Simulation summary

1. La2Ni3Ga4Al (P-4m2, no. 115): r2SCAN worst-axis resistivity scaling figure of merit ρ0 × λ 34.7 ×10⁻¹⁶ Ω m²
2. CuMg5Cl12 (C2/m, no. 12): r2SCAN+U+rVV10 Cu 3d orbital occupancy per atom 9.3, occupied Cu 3d band centre relative to the VBM -3.41 eV, Cl 3p orbital occupancy per atom 5.7, occupied Cl 3p band centre relative to the VBM -1.99 eV
3. Cs5V2Cl12 (P-1, no. 2): r2SCAN+U+rVV10 average volume of cesium atoms by Bader partitioning 38.2 Å^3, average volume of vanadium atoms by Bader partitioning 8.9 Å^3, average volume of chlorine atoms by Bader partitioning 32.2 Å^3
4. Ag3AlSn (P2_1/m, no. 11): r2SCAN reflectance at 450 nm 69 %, reflectance at 550 nm 74 %, reflectance at 633 nm 75 %, reflectance at 650 nm 75 %